First-principles data

clean copper (111) surface, tetrakis(dimethylamido)hafnium adsorbed on a full inhibitor layer of benzotriazole (bound by benzotriazole → C6H4N3* + ½ H2; 4.7 per nm²), surface cell area 1.48 nm², p = 10 Pa by transition-state theory on optB88-vdW//r2SCAN+rVV10 (remark: not checked against measurements; with estimated vibrations) -> log10 of the equilibrium site occupancy (fraction of sites) by the intact molecule at 250 °C, neglecting reactions -7.6